Simulation summary

short-circuited CoSi₂/o-Hf₀.₅Zr₀.₅O₂/CoSi₂ heterostructure (polar Pca2_1 phase, Si-terminated electrodes, all layers (001)-oriented), 8 cation planes thick, ordered alloy, fluorite-type CoSi2 strained to fit the film, abrupt single-domain model, polarization counted from cubic fluorite, with 1/2 O removed and 1/2 N added for each outermost cation at its top interface, polarized toward the top interface, planes counted from the interface that the polarization points away from by r2SCAN+rVV10 (remark: not checked against measurements; the electrode is strained by up to 5.1%) -> mean Bader charge per cation in cation plane 7 2.66 e, mean Bader charge per cation in cation plane 8 2.34 e
polar Pca2_1 Hf₀.₅Zr₀.₅O₂(001) slab between the V faces of two VN(111) electrodes shorted together, 8 cation planes thick, ordered alloy, rock-salt VN strained to fit the film, abrupt single-domain model, polarization counted from cubic fluorite, polarized from bottom to top, with one O moved from the film's outermost layer into the electrode at the top interface, one per 79 Å², neutral cell, planes counted from the interface that the polarization points away from by r2SCAN+rVV10 (remark: not checked against measurements; an electrode reconstructed; the vacancy moved or changed its form; the defect may be spread over several sites) -> mean Bader charge per cation in cation plane 7 2.66 e, mean Bader charge per cation in cation plane 8 2.18 e
a shorted capacitor of tetragonal (P4mm) PbZr0.5Ti0.5O3 (001) between LaO-ended LaNiO3(001) electrodes, 17 cation planes thick, ending in (Zr,Ti)O2, ordered alloy, cubic perovskite LaNiO3 strained to fit the film, abrupt single-domain model, planes counted from the interface that the polarization points away from by r2SCAN+rVV10 (remark: not checked against measurements; the electrode is strained by up to 5.1%) -> mean Bader charge per cation in cation plane 7 2.47 e, mean Bader charge per cation in cation plane 8 1.40 e, mean Bader charge per cation in cation plane 9 2.47 e, mean Bader charge per cation in cation plane 10 1.41 e, mean Bader charge per cation in cation plane 11 2.47 e, mean Bader charge per cation in cation plane 12 1.41 e
a shorted capacitor of polar (Pca21) Hf0.5Zr0.5O2 (001) on Ti-ended TiN(111) and under Ta(110), 8 cation planes thick, ordered alloy, rock-salt TiN and bcc Ta strained to fit the film, abrupt single-domain model, polarization counted from cubic fluorite, polarized toward the top interface, planes counted from the interface that the polarization points away from by r2SCAN+rVV10 (remark: not checked against measurements) -> mean Bader charge per cation in cation plane 7 2.66 e, mean Bader charge per cation in cation plane 8 2.21 e
polar Pca2_1 Hf₀.₅Zr₀.₅O₂(001) slab between the O faces of two RuO₂(100) electrodes shorted together, 8 cation planes thick, ordered alloy, rutile RuO2 strained to fit the film, abrupt single-domain model, polarization counted from cubic fluorite, with 1/2 O added and 1/2 H added for each outermost cation at its top interface, polarized toward the top interface, planes counted from the interface that the polarization points away from by r2SCAN+rVV10 (remark: not checked against measurements) -> mean Bader charge per cation in cation plane 7 2.66 e, mean Bader charge per cation in cation plane 8 2.65 e
polar Pca2_1 Hf₀.₅Zr₀.₅O₂(001) slab between the O faces of two IrO₂(100) electrodes shorted together, 8 cation planes thick, ordered alloy, rutile IrO2 strained to fit the film, abrupt single-domain model, polarization counted from cubic fluorite, with 1/2 O added and 1/2 H added for each outermost cation at its top interface, polarized toward the top interface, planes counted from the interface that the polarization points away from by r2SCAN+rVV10 (remark: not checked against measurements) -> mean Bader charge per cation in cation plane 7 2.67 e, mean Bader charge per cation in cation plane 8 2.64 e
IrAl(110)/wz-AlN(0001)/IrAl(110) stack in short circuit, 8 cation planes thick, CsCl-type IrAl strained to fit the film, abrupt single-domain model, polarized from bottom to top, with one N vacancy in the outermost layer at the top interface, one per 83 Å², neutral cell, planes counted from the interface that the polarization points away from by r2SCAN+rVV10 (remark: not checked against measurements; the electrode is strained by up to 5.8%) -> mean Bader charge per cation in cation plane 7 2.32 e, mean Bader charge per cation in cation plane 8 2.18 e
short-circuited W(110)/HfO₂(001)/W(110) capacitor with a polar Pca2_1 film, 8 cation planes thick, bcc W strained to fit the film, abrupt single-domain model, polarization counted from cubic fluorite, with 1/2 H added for each outermost cation at its top interface, polarized toward the top interface, planes counted from the interface that the polarization points away from by r2SCAN+rVV10 (remark: not checked against measurements) -> mean Bader charge per cation in cation plane 7 2.65 e, mean Bader charge per cation in cation plane 8 2.35 e